Simulation summary

Calculations on a vacancy–hydrogen defect pair (V_{Hf}–Hᵢ) in monoclinic hafnium oxide (M_tot = 1 μ_B at q = -2, M_tot = 0 μ_B at q = -3) with DD-r²SCAN (remark: one charge is never the lowest (negative U); the carrier changes its orbital on the way; the host also self-traps holes; from an extrapolated curve; such barriers missed their lab check, and real ones can be far lower) yield a classical hole trapping barrier from configuration-coordinate potential energy curves, defect charge -3 before capture of 0.10 eV.
With HISS, we obtain for a boron-for-magnesium substitution (B_{Mg}) in magnesium oxide (M_tot = 1 μ_B at q = 0, M_tot = 0 μ_B at q = -1) (remark: a lower electronic state was found; one vibration describes it poorly; such barriers missed their lab check, and real ones can be far lower) a classical electron-capture energy barrier from the crossing of the configuration-coordinate curves, initial charge 0 of 0.62 eV and a Marcus barrier height for electron trapping at the defect with charge 0 of 0.31 eV.
With HSE06, we obtain for Cu on La's site in hexagonal La2O3 [P-3m1] (net spin 0 μB at charge 0 and 1 μB at charge -1) (remark: it has rearranged away from the named sites; the host also self-traps holes; such barriers missed their lab check, and real ones can be far lower) a classical hole trapping barrier from configuration-coordinate potential energy curves, defect charge -1 before capture of 0.02 eV and a Marcus-theory energy barrier to hole capture, initial charge -1 of 0.01 eV.
With HSE06, we obtain for a bismuth–silicon defect pair (Bi_{Si}–Siᵢ) in silicon (total magnetization (μB): 0 for q = +1, 1 for q = 0, metastable minimum for q = +1) (remark: it has rearranged away from the named sites; such barriers missed their lab check, and real ones can be far lower) a classical hole trapping barrier from configuration-coordinate potential energy curves, defect charge 0 before capture of 1.63 eV and a Marcus-theory energy barrier to hole capture, initial charge 0 of 0.51 eV.
Calculations on an arsenic-for-aluminum substitution (As_{Al}) in alpha-alumina (M_tot = 0 μ_B at q = +2, M_tot = 1 μ_B at q = +1) with HISS (remark: one charge is never the lowest (negative U); from an extrapolated curve; such barriers missed their lab check, and real ones can be far lower) yield a classical electron-capture energy barrier from the crossing of the configuration-coordinate curves, initial charge +2 of 0.64 eV.
Calculations on O on N's site next to a vacancy of N in beta-Si3N4 [P63/m] (on the N site with 3 Si neighbours at a mean 1.73 Å and the N site with 3 Si neighbours at a mean 1.74 Å, net spin 1 μB at charge +1 and 0 μB at charge 0) with HISS (remark: one charge is never the lowest (negative U); from an extrapolated curve; such barriers missed their lab check, and real ones can be far lower) yield a classical electron-capture energy barrier from the crossing of the configuration-coordinate curves, initial charge +1 of 2.30 eV.
Calculations on a ruthenium-for-titanium substitution (Ru_{Ti}) in rutile titanium dioxide (M_tot = 1 μ_B at q = +3, M_tot = 2 μ_B at q = +2) with r2SCAN (remark: depends on the cell's size; from an extrapolated curve; such barriers missed their lab check, and real ones can be far lower) yield a classical electron-capture energy barrier from the crossing of the configuration-coordinate curves, initial charge +3 of 1.16 eV and a Marcus barrier height for electron trapping at the defect with charge +3 of 1.16 eV.
With r2SCAN, we obtain for a nitrogen–vacancy defect pair (N_{O}–V_{O}) in bixbyite indium oxide (total magnetization (μB): 1 for q = +2, 0 for q = +1, metastable minimum for q = +1) (remark: one charge is never the lowest (negative U); such barriers missed their lab check, and real ones can be far lower) a classical electron-capture energy barrier from the crossing of the configuration-coordinate curves, initial charge +2 of 0.02 eV and a Marcus barrier height for electron trapping at the defect with charge +2 of 0.03 eV.
With DD-r²SCAN, we obtain for a carbon–vacancy defect pair (C_{As}–V_{As}) in gallium arsenide (M_tot = 1 μ_B at q = +1, M_tot = 0 μ_B at q = 0) (remark: one charge is never the lowest (negative U); one vibration describes it poorly; from an extrapolated curve; such barriers missed their lab check, and real ones can be far lower) a classical hole trapping barrier from configuration-coordinate potential energy curves, defect charge 0 before capture of 0.16 eV and a Marcus-theory energy barrier to hole capture, initial charge 0 of 0.12 eV.
Calculations on C on Si's site next to F on O's site in alpha-quartz SiO2 [P3221] (net spin 1 μB at charge 0 and 0 μB at charge -1, in a metastable form at charge -1) with r2SCAN (remark: it has rearranged away from the named sites; such barriers missed their lab check, and real ones can be far lower) yield a classical electron-capture energy barrier from the crossing of the configuration-coordinate curves, initial charge 0 of 0.09 eV, a Marcus barrier height for electron trapping at the defect with charge 0 of 0.09 eV and a Marcus-theory energy barrier to hole capture, initial charge -1 of 1.86 eV.
Calculations on Al on Ga's site next to a vacancy of O in β-Ga2O3 [C2/m] (on the Ga site with 6 O neighbours at a mean 2.00 Å and the O site with 4 Ga neighbours at a mean 2.01 Å, net spin 0 μB at charge +2 and 1 μB at charge +1, in a metastable form at charge +1) with r2SCAN (remark: one charge is never the lowest (negative U); it has rearranged away from the named sites; the pair isn't bound at some charges; the host also self-traps holes; such barriers missed their lab check, and real ones can be far lower) yield a classical hole trapping barrier from configuration-coordinate potential energy curves, defect charge +1 before capture of 0.78 eV.
Calculations on a silicon-for-hafnium substitution (Si_{Hf}) in ordered Hf₀.₅Zr₀.₅O₂ [Pc] (M_tot = 1 μ_B at q = -1, M_tot = 0 μ_B at q = -2) with r2SCAN (remark: a lower electronic state was found; such barriers missed their lab check, and real ones can be far lower) yield a classical electron-capture energy barrier from the crossing of the configuration-coordinate curves, initial charge -1 of 0.15 eV and a Marcus barrier height for electron trapping at the defect with charge -1 of 0.16 eV.